{"compound": "A15 V3Si", "space_group": "Pm-3n", "system": "-1.5% uniaxial strain along [111]", "method": "DFT-PBEsol", "density of states within about 0.2 eV of the Fermi level [states/eV per atom]": 1.475, "energy relative to the unstrained cell [meV/atom]": 1.542, "uniaxial stress, positive in tension [GPa]": -2.880}
{"compound": "V2Ni3Pd3", "space_group": "Fmmm, no. 69", "system": "in the V2Pd3Au3 lattice", "method": "MACE-MPA-0 (machine-learned potential)", "shear modulus (Hill average) [GPa]": 43.13, "Young's modulus (Hill average) [GPa]": 100.5, "Poisson's ratio (Hill average)": 0.166, "longitudinal speed of sound in a polycrystal [km/s]": 3.748, "transverse speed of sound in a polycrystal [km/s]": 2.373, "elastic Debye temperature [K]": 307.2}
{"compound": "GeSi7C2", "space_group": "Imm2, no. 44", "system": "external pressure of 6 GPa", "method": "mBEEF", "density of states within about 0.2 eV of the Fermi level [states/eV per atom]": 0.214}
{"compound": "Y2Cr2CSi2", "space_group": "C2/m", "method": "DFT (r2SCAN)", "formation energy [eV per atom]": -0.56}
{"compound": "BaCr2O5", "space_group": "Pmmn", "system": "+4.5% uniaxial strain along [001]", "method": "hybrid DFT (HSE06)", "magnetic moment [μB per atom]": 0.00}
{"compound": "Mg3CrO6", "space_group": "R3", "system": "on the lattice of Mg3MoO6", "method": "PBEsol+DMFT", "theoretical band gap [eV]": 1.17}
{"compound": "Li3AcSb2", "space_group": "P-3m1, no. 164", "method": "DFT-PBEsol", "bulk modulus [GPa]": 42}
{"compound": "Cr3FeAl4", "space_group": "P4/mmm, no. 123", "method": "WC", "remark": "not the ground state", "magnetic moment [μB per atom]": 1.10}
{"compound": "TiCoGe", "space_group": "P-62m, no. 189", "system": "external pressure of 10 GPa", "method": "MS2", "magnetic moment [μB per atom]": 0.28}
{"compound": "GaAl2BP4", "space_group": "Imm2, no. 44", "method": "DFT (r2SCAN)", "density [g/cm³]": 2.915, "mean distance to the nearest neighbour [Å]": 2.148, "lattice constant a [Å]": 3.808, "lattice constant b [Å]": 12.43, "lattice constant c [Å]": 6.221, "mean distance from the P site to its first shell of neighbours [Å]": 2.211}
{"compound": "L12 FePt3", "system": "+1.6% biaxial strain parallel to (001)", "method": "DFT (LDA)", "remark": "not the ground state", "mean in-plane stress, positive in tension [GPa]": 4.714}
{"compound": "C10H10Cl4N2Zn", "space_group": "P2_1/c, no. 14", "method": "DFT (LDA)", "remark": "doubtful: it includes the strain energy of another functional's geometry", "formation energy [eV per atom]": -0.35}
{"compound": "In2CuSb", "space_group": "Amm2", "method": "DFT-PBEsol", "volume [Å³ per atom]": 25.0}
{"compound": "TiTaFeCo", "space_group": "F-43m, no. 216", "system": "-2% biaxial strain parallel to (001)", "method": "MACE-MPA-0 (machine-learned potential)", "energy relative to the unstrained cell [meV/atom]": 6.525, "mean in-plane stress, positive in tension [GPa]": -3.667}
{"compound": "Sr2LaNbO6", "space_group": "C2/m, no. 12", "method": "DFT (r2SCAN)", "formation energy [eV per atom]": -3.33}
{"compound": "NbMoS4", "space_group": "R3m, no. 160", "method": "RPA@r2SCAN", "formation energy [eV per atom]": -1.12}
{"compound": "NaCl-type cobalt mononitride", "method": "DFT-PBEsol", "theoretical band gap [eV]": 0.00}
{"compound": "Al6N5As", "space_group": "R3, no. 146", "method": "hybrid DFT (HSE06)", "volume [Å³ per atom]": 11.9}
{"compound": "Pt2GeSn", "space_group": "Fdd2, no. 43", "method": "DFT (r2SCAN)", "volume [Å³ per atom]": 18.6}
{"compound": "Mg2AlVO6", "space_group": "R3, no. 146", "method": "hybrid DFT (HSE06)", "remark": "doubtful: it includes the strain energy of another functional's geometry", "formation energy [eV per atom]": -2.78}
{"compound": "YIrGe2", "space_group": "Cmcm", "method": "DFT (r2SCAN)", "volume [Å³ per atom]": 19.3}
{"compound": "BaPbTiNbO6", "space_group": "I4/mmm, no. 139", "system": "external pressure of 3 GPa", "method": "vdW-DF3-opt2", "density of states within about 0.4 eV of the Fermi level [states/eV per atom]": 0.236}
{"compound": "Hf2ZrO", "space_group": "Cc, no. 9", "system": "+0.5% biaxial strain parallel to (001)", "method": "v2-sregTM", "density of states within about 0.2 eV of the Fermi level [states/eV per atom]": 0.337}
{"compound": "Ta3MoC4", "space_group": "Pm-3m", "method": "TM", "density of states within about 0.2 eV of the Fermi level [states/eV per atom]": 0.396}